Simulation summary

formula, symmetry, theory, remark, "energy of mixing ΔE_mix (reference states: ZrSn2Se6 and ZrMo2Se6, both in space group P-31c) [meV per atom]"
Zr2Sn3MoSe12, "P312, no. 149", r2SCAN+rVV10, doubtful: it includes the strain energy of another functional's geometry, 16.00